Calculated properties

Compound & Space group & Functional & Result & experimental value \\
\hline
Al4Sb2O9 & Pbam & r2SCAN meta-GGA & ρ_calc 4.68 g/cm³; energy above the convex hull of competing phases 0 meV per atom; E_coh 5.69 eV atom⁻¹ & - \\
Mg2AsI & R-3m & r²SCAN+rVV10 & ρ_calc 3.97 g/cm³; energy above the convex hull of competing phases 19 meV per atom; E_coh 2.96 eV atom⁻¹ & - \\
Sc4Os7Ge6 & Im-3m & r2SCAN meta-GGA & ρ_calc 12.03 g/cm³; E_coh 6.14 eV atom⁻¹; electronic density of states at the Fermi level N(EF) 0.866 per eV per atom & - \\
wakefieldite (YVO4) & - & r2SCAN meta-GGA & ρ_calc 4.24 g/cm³; energy above the convex hull of competing phases -200 meV per atom; E_coh 6.65 eV atom⁻¹ & density = 4.22 g/cm³ (298 K) \\
TaNbS & P4/nmm & r2SCAN meta-GGA & ρ_calc 9.79 g/cm³; energy above the convex hull of competing phases 8 meV per atom; E_coh 6.55 eV atom⁻¹; electronic density of states at the Fermi level N(EF) 0.64 per eV per atom & - \\
YSbS & P4/nmm & r2SCAN meta-GGA & ρ_calc 5.61 g/cm³; energy above the convex hull of competing phases 47 meV per atom; E_coh 4.81 eV atom⁻¹; electronic density of states at the Fermi level N(EF) 0.07 per eV per atom & - \\
LiVWO6 & R3 & r²SCAN+rVV10 & ρ_calc 5.81 g/cm³; energy above the convex hull of competing phases 36 meV per atom; E_coh 5.98 eV atom⁻¹ & - \\
MgAuIn & F-43m & r2SCAN meta-GGA & ρ_calc 8.30 g/cm³; energy above the convex hull of competing phases -47 meV per atom; electronic density of states at the Fermi level N(EF) 0.37 per eV per atom & - \\
NaAlSe2 & I4/mcm & r2SCAN meta-GGA & ρ_calc 3.74 g/cm³; energy above the convex hull of competing phases 24 meV per atom; E_coh 3.64 eV atom⁻¹ & - \\
delta-YH2 & - & r2SCAN meta-GGA & ρ_calc 4.29 g/cm³; energy above the convex hull of competing phases -28 meV per atom; E_coh 3.73 eV atom⁻¹; electronic density of states at the Fermi level N(EF) 0.22 per eV per atom & density = 4.293 g/cm³ (X-ray) \\
Li2PtAu & P4/mmm & DFT (PBEsol) & ρ_calc 12.19 g/cm³; electronic density of states at the Fermi level N(EF) 0.29 per eV per atom & - \\
AgGa4 & P4/mmm & r²SCAN+rVV10 & ρ_calc 6.74 g/cm³; E_coh 2.94 eV atom⁻¹; electronic density of states at the Fermi level N(EF) 0.376 per eV per atom & - \\
MgNb2O4 & Pm & r2SCAN meta-GGA & ρ_calc 5.81 g/cm³; energy above the convex hull of competing phases 21 meV per atom; E_coh 6.44 eV atom⁻¹ & - \\
HgSO4 & Pmn21 & r2SCAN meta-GGA & ρ_calc 6.39 g/cm³; energy above the convex hull of competing phases -65 meV per atom; E_coh 3.60 eV atom⁻¹ & density = 6.47 g/cm³ (rhombic, 293 K) \\
TlSbO3 & R-3 & r2SCAN meta-GGA & ρ_calc 6.79 g/cm³; energy above the convex hull of competing phases -101 meV per atom; E_coh 4.03 eV atom⁻¹ & - \\
Th2Be2AlSi & Imm2 & r2SCAN meta-GGA & ρ_calc 7.41 g/cm³; energy above the convex hull of competing phases 50 meV per atom; E_coh 5.07 eV atom⁻¹; electronic density of states at the Fermi level N(EF) 0.55 per eV per atom & - \\